DFT results

## trigonal FePb2C6As6 [P-31m, No. 162]
rVV10 results
volume: 22.0 Å3/atom

## orthorhombic Ti5In [Cmmm, No. 65], -0.75% uniaxial strain along [010]
PET-MAD-S 1.6 (machine-learned potential) results
volume: 17.8 Å3/atom

## trigonal TaNb6MoC4 [P3m1, No. 156]
HSE06 results
volume: 13.7 Å3/atom

## rhombohedral MgSe2 [R-3m, No. 166]
WC results
volume: 24.6 Å3/atom

## trigonal TeP2O6F2 [P-3, No. 147]
r²SCAN+D3(BJ) results
volume: 14.0 Å3/atom

## tetragonal NaGaGeSe4 [I-4, No. 82]
GGA-PBEsol results
volume: 26.6 Å3/atom

## cubic TiFe4Zn [F-43m, No. 216], -0.8% biaxial strain in the (110) plane
PET-OMat-S (machine-learned potential) results
volume: 12.3 Å3/atom

## Pd3Al [Pm-3m]
HSE06 results
volume: 14.5 Å3/atom

## Ti4FeAu3 [P4/mmm], -0.75% biaxial strain in the (110) plane
SevenNet-0 (machine-learned potential) results
volume: 16.0 Å3/atom

## trigonal Al6As5Sb [P3m1, No. 156]
r²SCAN+D3(BJ) results
volume: 23.6 Å3/atom

## CaYCu2Sn2 [P-3m1]
HSE06 results
volume: 22.8 Å3/atom

## trigonal SnPt2S2Se4 [P3m1, No. 156], +2.4% uniaxial strain along [1-100]
r²SCAN+D3(BJ) results
volume: 21.9 Å3/atom